DFT results

| Formula | Space group | Functional | Result |
|---|---|---|---|
| EuCl3 | P21/m | r2SCAN+rVV10 | rms vibrational amplitude of europium along a single axis at T = 298 K 0.106 Å; rms vibrational amplitude of chlorine along a single axis at T = 298 K 0.117 Å |
| Ac₂Zr₂O₇ | Fd3̄m | DFT (r2SCAN) | rms vibrational amplitude of actinium along a single axis at T = 298 K 0.078 Å; rms vibrational amplitude of zirconium along a single axis at T = 298 K 0.061 Å; rms vibrational amplitude of oxygen along a single axis at T = 298 K 0.081 Å |